crystal & space group & case & method & maximum spin magnetic moment on a single atom [μ_B] \\
\hline
(10$\bar{1}$1) Ga4 Mn3 surface & R$\bar{3}$m & 3.5 Å thick film & r2SCAN+rVV10 & 4.082 \\